{"formula": "interstitial H near the interface of SiO2 on relaxed Si0.25Ge0.75(001)", "case": "0.6 Å into the Si0.25Ge0.75 from interface 2, bonded to 2 Si at charge +1, bonded to 1 Si at charge -1", "xc": "HISS", "remark": "one site in one model; its rebonding leaves an atom further out short of a bond; the same calculation in HSE06 missed its lab check", "transition level above valence band of Si0.25Ge0.75 (+1/-1) [eV]": 0.44}